DFT results

We ran r²SCAN+rVV10 on Ca4 La1 Se5 (space group I4/mmm) and found that its volume is 26 Å³/atom.